Simulation summary

Formula & Symmetry & Case & Functional & Remark & Result \\
\hline
amorphous phase of In-Ga-Zn-O with 5:1:6 cation stoichiometry & - & O atom (of a hydroxyl; neighbours Zn at 2.07 Å (which has 4 O), In at 2.22 Å (6 O), In at 2.35 Å (6 O); H at 1.016 Å; 1.02 Å from the defect) at interstitial H (charge -1; as a hydroxyl; nearest metals Zn at 2.2 Å, Zn at 2.4 Å, In at 2.5 Å, Zn at 2.7 Å and In at 2.7 Å) & HSE06 ΔSCF on r2SCAN geometries & a learned potential made the glass; it may ionize in a larger cell; metals trap two of the electrons, and in HSE06 such forms are almost never as stable as charge +1; without the cell's charged background, about 0.2 eV higher per unit of positive charge & O 1s core-level shift (CLS) from the mean O binding energy in the pristine film 1.11 eV \\
amorphous phase of In-Ga-Zn-O with 3:1:1 cation stoichiometry & - & O atom (neighbours Ga at 1.85 Å (which has 4 O), Ga at 1.87 Å (4 O), In at 2.12 Å (5 O); 2.42 Å from the defect) at an O vacancy (charge +2; the missing O was bonded to 2 In and 1 Ga; nearest metals Ga at 2.1 Å, In at 2.2 Å, In at 2.3 Å, In at 3.2 Å and Zn at 3.3 Å) & LAK ΔSCF on r2SCAN geometries & not checked against measurements; a learned potential made the glass; includes a lasting rearrangement of the glass; without the cell's charged background, about 0.2 eV higher per unit of positive charge & O 1s core-level shift (CLS) from the mean O binding energy in the pristine film 0.66 eV \\
Cu2O & Pn-3m & Na on Cu's site next to Na on Cu's site, charge 0, atom: O with 3 Cu at 1.83 to 1.86 Å and 2 Na at 2.20 to 2.41 Å, 1.8 Å from the defect & HSE06 ΔSCF on r2SCAN geometries & such values missed their lab check & O 1s core-level shift relative to the perfect crystal -0.68 eV \\
amorphous Ga-Zn-O with Ga:Zn = 1:5 & - & O atom (neighbours Ga at 1.89 Å (which has 4 O), Zn at 1.94 Å (4 O), Zn at 2.05 Å (4 O), Zn at 2.16 Å (4 O); 2.61 Å from the defect) at interstitial H (charge -1; as H on metal; nearest metals Zn at 1.7 Å, Zn at 2.0 Å, Zn at 2.4 Å, Zn at 2.5 Å and Zn at 2.9 Å) & LAK ΔSCF on r2SCAN geometries & not checked against measurements; a learned potential made the glass; usually not the lowest form at this charge; without the cell's charged background, about 0.2 eV higher per unit of positive charge & O 1s core-level shift (CLS) from the mean O binding energy in the pristine film -0.17 eV \\
aminated m-HfO₂(001) with 3.8 bridging NH₂/nm² and 3.8 bridging OH/nm² & - & O atom (in CO2; bonded to C, and to 2 Hf of the surface) of reacted CO2 (turned into CH2NO2 (with NH2 from the slab, on Hf)), coverage 0.95 per nm² & r2SCAN ΔSCF on r2SCAN+rVV10 geometries & not checked against measurements; the surface is metastable, as it has a lower form; other products may be lower & O 1s binding energy minus that of O bonded to C in gaseous CO₂ -4.60 eV; initial-state term of ΔE_B(O 1s) relative to O attached to C in CO₂ gas -1.97 eV; final-state contribution to the O 1s core-level shift relative to O bonded to C in gas-phase CO₂ -2.63 eV \\
β-Si₃N₄ (0001) surface without adsorbates & - & O atom (bonded to C and Al, and to Si of the surface) of intact adsorbed AlMe2(OiPr), coverage 0.67 per nm² & HSE06 ΔSCF on r2SCAN+rVV10 geometries & not checked against measurements; the surface is metastable, as it has a lower form; at best metastable, as a reacted form is lower & O 1s CLS vs. the central O of C–O–Al in gaseous Me2AlOiPr 2.38 eV \\
amorphous phase of In-Ga-Zn-O with 2:1:1 cation stoichiometry & - & O atom (neighbours Ga at 1.88 Å (which has 4 O), Ga at 2.01 Å (4 O), Zn at 2.07 Å (4 O), In at 2.24 Å (5 O); 2.52 Å from the defect) at an O vacancy (charge +2; the missing O was bonded to 2 Ga and 1 Zn; nearest metals Ga at 1.8 Å, Zn at 1.9 Å, Ga at 2.7 Å, Ga at 2.7 Å and Ga at 3.4 Å) & LAK ΔSCF on r2SCAN geometries & not checked against measurements; a learned potential made the glass; without the cell's charged background, about 0.2 eV higher per unit of positive charge & O 1s core-level shift (CLS) from the mean O binding energy in the pristine film 1.10 eV \\
amorphous Al₂O₃/amorphous InGa₃Zn₂O₈ heterostructure & - & O atom (bonded to 2 Ga at 1.85 Å and 1 Zn at 1.92 Å; 2.8 Å from the defect's centre; 1.4 Å into the amorphous InGa3Zn2O8 from the interface) at interstitial O (charge -2; 0.8 Å into the amorphous InGa3Zn2O8 from the interface) in a stack & PBEsol ΔSCF on HSE06 geometries & atoms' shifts narrowly missed their lab check; one small model of the interface; includes a wider rearrangement of the stack; atoms move off their sites & O 1s core-level shift relative to the same atom in the defect-free structure -0.40 eV; O 1s chemical shift due to initial-state effects, relative to the same atom in the defect-free system -0.34 eV; final-state (screening) contribution to the O 1s binding energy shift relative to the same atom in the defect-free structure -0.06 eV \\
hydroxylated hexagonal La2O3(0001), with 10.0 OH per nm² & - & surface O atom (bonded to H and 2 La, and to Zr of the adsorbate; donating an H bond to O; 0.1 Å below the adsorbate-free surface's top heavy atom) beside the adsorbed product of the step O-H* + O-Zr(C5H5)(NMe2)2* → (O)2Zr(C5H5)(NMe2)* + HNMe2 (earlier: ZrCp(NMe2)3 binds at O-H and loses NMe2 as HNMe2), coverage 0.83 per nm² & HSE06 ΔSCF on r2SCAN+rVV10 geometries & its lab check passed, but had no case like this; one of several forms of this termination; the surface is metastable, as it has a lower form; the substrate's O line converged slowly; the product may have lower forms; a little less sure, as it converged slowly & XPS chemical shift of O 1s from the substrate component 2.62 eV \\
amorphous In-Zn oxide (In:Zn = 1:1) & - & O atom (neighbours Zn at 1.95 Å (which has 4 O), In at 2.07 Å (5 O), In at 2.13 Å (5 O); 3.56 Å from the defect) at an O vacancy (charge 0; the missing O was bonded to 1 In and 3 Zn; nearest metals In at 1.5 Å, Zn at 1.9 Å, Zn at 2.2 Å, Zn at 2.9 Å and Zn at 3.3 Å) & LAK ΔSCF on r2SCAN geometries & not checked against measurements; a learned potential made the glass & O 1s core-level shift (CLS) from the mean O binding energy in the pristine film -0.42 eV \\
amorphous Ga-Zn-O with Ga:Zn = 1:1 & - & O atom (neighbours Ga at 1.86 Å (which has 5 O), Ga at 1.88 Å (4 O), Zn at 2.03 Å (5 O); 3.64 Å from the defect) at interstitial H (charge -1; as H on metal; nearest metals Zn at 1.6 Å, Zn at 1.8 Å, Ga at 3.1 Å, Ga at 3.2 Å and Zn at 3.3 Å) & r2SCAN ΔSCF & not checked against measurements; a learned potential made the glass; usually not the lowest form at this charge; without the cell's charged background, about 0.2 eV higher per unit of positive charge & O 1s core-level shift (CLS) from the mean O binding energy in the pristine film -0.68 eV \\
a-ZrO₂ between platinum (111) contacts & - & O atom (bonded to 3 Zr at 2.02 to 2.52 Å; 4.4 Å into the amorphous ZrO2 from the electrode's outer plane) in a stack & r2SCAN ΔSCF & atoms' shifts narrowly missed their lab check; one small model of the interface; the shift's zero is unsure by a few tenths of an eV & O 1s peak shift toward higher binding energy from the average position in a-ZrO₂ at 3 to 5.5 Å from the metal surface -0.33 eV \\